According to a model fitted to full electron-phonon transport (PBEsol, on bands fitted to HSE06's), Al2SiO5 (Cmcm, orthorhombic) (carriers: holes) has a maximum p-type power factor (direction-averaged, from a model fitted to full matrix elements) of 6.2 μW/(cm K²). At the a model fitted to full electron-phonon transport (PBEsol, on bands fitted to HSE06's, with spin-orbit coupling) level, GeSiC2 (Pmc21) (carriers: holes) shows a maximum p-type power factor (direction-averaged, from a model fitted to full matrix elements) of 28 μW/(cm K²). At the a model fitted to full electron-phonon transport (PBEsol, on bands fitted to HSE06's) level, MoS2 (P63/mmc, hexagonal) shows a maximum p-type power factor (direction-averaged, from a model fitted to full matrix elements) of 35 μW/(cm K²). At the a model fitted to full electron-phonon transport (PBEsol, on bands fitted to HSE06's, with spin-orbit coupling) level, Bi2TeSe2 (P-3m1) (carriers: holes) shows a maximum p-type power factor (direction-averaged, from a model fitted to full matrix elements) of 7.1 μW/(cm K²). At the a model fitted to full electron-phonon transport (PBEsol, on bands fitted to HSE06's, with spin-orbit coupling) level, wurtzite BeTe (carriers: holes) shows a maximum p-type power factor (direction-averaged, from a model fitted to full matrix elements) of 20 μW/(cm K²). According to a model fitted to full electron-phonon transport (PBEsol, on bands fitted to HSE06's, with spin-orbit coupling), MoWTe2Se2 (P-6m2, hexagonal) (carriers: holes) has a maximum p-type power factor (direction-averaged, from a model fitted to full matrix elements) of 23 μW/(cm K²). According to a model fitted to full electron-phonon transport (PBEsol, on bands fitted to HSE06's), tetragonal AgTmTe2 (carriers: holes) has a maximum p-type power factor (direction-averaged, from a model fitted to full matrix elements) of 6.4 μW/(cm K²). According to a model fitted to full electron-phonon transport (PBEsol, on bands fitted to HSE06's, with spin-orbit coupling), InGeS (P-3m1, trigonal) (carriers: holes) has a maximum p-type power factor (direction-averaged, from a model fitted to full matrix elements) of 8.8 μW/(cm K²).